1. As for Si in plane 5 (site 4, with 4 Si as neighbours) at a contact of amorphous Ti0.50Si0.50 on Si, sample 14: HSE06 + spin-orbit coupling ΔE<sub>seg</sub> (bulk reference) -0.32 eV, electron Schottky barrier shift Δφ<sub>Bn</sub> -0.702 eV
2. O* on +4%-strained Pt/Pt/Zn(0001): HSE06 (our DFT code, free layers: 2, k points: 12, layers: 4) adsorption energy E<sub>ads</sub> of O at 1/4 monolayer -0.72 eV, work function shift at 1/4 ML coverage 0.06 eV
3. P for Ge in plane 2 (site 1, with 2 Ge and 2 Si as neighbours) at a contact of amorphous Ti0.50(Si,Ge)0.50 on Si0.5Ge0.5, sample 2: a tunnelling model on r2SCAN (VASP, relaxed) log₁₀[ρ<sub>c</sub>/(Ω cm²)] -9.29
4. P substituting for Si in atomic layer 1 of the interface between amorphous Pt<sub>0.50</sub>Si<sub>0.50</sub> and Si (site 1, coordinated by 2 Pt and 2 Si, sample 2): a tunnelling model on HSE06 + spin-orbit coupling log₁₀[ρ<sub>c</sub>/(Ω cm²)] -8.55